Computed values

a free-standing (100) film of 8 cation layers cut from tetragonal (P42/nmc) Hf0.5Zr0.5O2 (indexed on a 3.6 × 3.6 × 5.2 Å cell, Hf and Zr in alternate planes, with 3 HF taken up on each face per 37 Å² cell) was studied in r²SCAN+rVV10 (remark: not checked against measurements; it may have no barrier to the lower form; sensitive to the arrangement of H; only metastable), where its mean cation–anion bond length in cation layer 7 (numbered from the higher-vacuum-level side) equals 2.125 Å and its mean cation–anion bond length in cation layer 8 (numbered from the higher-vacuum-level side) equals 2.089 Å.

a slab model of the orthorhombic Pca21 ZrO<sub>2</sub> (011) surface (free-standing, 8 cation layers) (polar axis c, with 1 × (O replaced by NH) on each face per 38 Å² cell) was studied in r²SCAN+rVV10 (remark: not checked against measurements; it may have no barrier to the lower form; only metastable), where its mean nearest-neighbor cation–anion distance in cation layer 7 from the polarization's positive face equals 2.154 Å and its mean nearest-neighbor cation–anion distance in cation layer 8 from the polarization's positive face equals 2.100 Å.